| Formula | Space group | Theory | Modulus of rigidity [GPa] | Elastic modulus (E) [GPa] | experiment |
|---|---|---|---|---|---|
| orthorhombic Ca2MgIr2 | Immm, No. 71 | r2SCAN | 33 | 87 | - |
| DyNbO4 | I41/amd | r2SCAN | 46 | 124 | - |
| Ag2CdGeTe3S | Cm | r2SCAN+rVV10 | 14 | 38 | - |
| rhombohedral Mn2Pd4AlSn | R-3m, No. 166 | r2SCAN | 45 | 123 | - |
| La3SbN2 | Pmmn | r2SCAN+rVV10 | 32 | 84 | - |
| tetragonal Rb3PdO2 | P41212, No. 92 | r2SCAN | 11 | 28 | - |
| Rb2Zn3O4 | C2/c | r2SCAN | 31 | 80 | - |
| t-ZrO2 | - | r2SCAN | 70.7 | 188 | Young's modulus 210 GPa (tetragonal, ceramic, approximate value, Y2O3-stabilised); ZrO2 (monoclinic, P21/c): shear modulus 96 GPa (polycrystal, 298 K) |
| orthorhombic FeNi2B | Pnma, No. 62 | r2SCAN | 80 | 214 | - |
| monoclinic Pr4Cu2O7 | C2/m, No. 12 | r2SCAN+rVV10 | 51 | 135 | - |
| orthorhombic Hf4SiN2 | Cmcm, No. 63 | r2SCAN | 109 | 277 | - |
| monoclinic Dy3CS2 | C2/m, No. 12 | r2SCAN | 76 | 184 | - |
| orthorhombic YCoCu | Imma, No. 74 | r2SCAN | 38 | 100 | - |
| trigonal Hf2(CN2)N2 | P-3m1, No. 164 | r2SCAN+rVV10 | 26 | 75 | - |
| TlBS2 | R-3m | r2SCAN | 12 | 30 | - |
| tetragonal Ba4In2Te2Se5 | P4/mbm, No. 127 | r2SCAN+rVV10 | 18 | 46 | - |
| BaRhBi | C2/m | PBEsol | 18 | 48 | - |
| tetragonal Al2GeTe | I-42d, No. 122 | r2SCAN | 33 | 82 | - |
| tetragonal SrCd2ZnSe4 | I-4, No. 82 | r2SCAN+rVV10 | 8 | 22 | - |
| monoclinic Hf5TiC5 | C2/m, No. 12 | r2SCAN | 156 | 378 | - |
| triclinic Ge(OH)Br | P-1, No. 2 | r2SCAN+rVV10 | 10 | 24 | - |
| cubic CaGa5O8 | F-43m, No. 216 | r2SCAN | 39 | 109 | - |
| KSc2F7 | Cmmm | r2SCAN | 38 | 99 | - |
| Sc3AlO6 | R-3 | r2SCAN+rVV10 | 95 | 247 | - |